First-principles data

Task: estimate the rVV10 result for Zr4S2TeSe5 (space group P1) (remark: doubtful: it relaxed to a cell whose proportions differ from the given one's by over 8%).
Answer: average volume per atom 26.3 A^3/atom

Task: estimate the PBEsol result for InAl5As3P3 (space group P3m1).
Answer: compression modulus 76 GPa

Q: What does HISS give for LaRuGeSi2 (space group Fmm2)?
A: The theoretical energy gap is 0.00 eV.

Task: estimate the PBEsol result for Sr2Se3S3 (space group P1).
Answer: hole eff. mass (directional harmonic avg.) 0.437 mₑ, Voigt–Reuss–Hill shear modulus 12.67 GPa, Young's modulus (Voigt–Reuss–Hill average) 33.92 GPa, highest phonon frequency at q = 0 for the cell used in the calculation 357.0 1/cm, excess enthalpy over a mechanical mixture of Pc SrSe3 and Pc SrS3 2.832 meV atom⁻¹ and Poisson's ratio (Hill) 0.338

Q: What does PBE0-1/3 give for Al2Te5 (space group I4/m)?
A: The theoretical energy gap is 2.86 eV.

Task: estimate the PBEsol result for Pd9Cd2In (space group P-3m1).
Answer: vL (polycrystal) 4.379 km/s, aggregate shear-wave velocity VS 1.841 km/s and Debye temperature (elastic) 248.5 K

Q: What does HSE06 give for CoPtCu2 (space group C2/m)?
A: The average volume per atom is 13.0 A^3/atom.

Task: estimate the PBEsol result for Ti4NbMo3C4 (space group R3m).
Answer: DOS near EF (about ±0.4 eV) 0.804 states/eV per atom